| Crystal | Symmetry | Functional | Result |
|---|---|---|---|
| Ni3CdBiS2 | R-3m | r2SCAN | decomposition energy (negative if stable) 43 meV atom⁻¹; DOS(E_F) 0.35 per eV per atom |
| SrPtH4 | P4/mmm, No. 123 | HSE06 | calculated VBM–CBM gap 0.7 eV |
| KICl2 | Pnma, No. 62 | r2SCAN+rVV10 | volumetric mass density 3.25 g/cm3; decomposition energy (negative if stable) 9 meV atom⁻¹; cohesive energy E_c 2.55 eV per atom |
| D022 NbAl3 | - | r2SCAN | frequency of the highest optical mode at q = 0 neglecting LO–TO splitting 366 cm^-1; lowest optical phonon frequency 175 cm^-1; rms vibrational wavenumber 263 cm^-1 |
| UCoNi2B2 | Cmmm | r2SCAN | average volume per atom 11 Å³/atom |
| ThCoP | P-6m2, No. 187 | r2SCAN, for the best-conducting or the mean polarisation | lowest plasmon excitation energy (polarization-averaged or polarized along the best-conducting direction) 8.01 eV |
| BiI2Br | Pnma, No. 62 | r2SCAN+D4, averaged at 300 K | average effective mass of holes 1.84 m_0 |
| Li2MgI4 | Pmn21 | r2SCAN+rVV10 | shear modulus μ 5.6 GPa; E-modulus 14.7 GPa |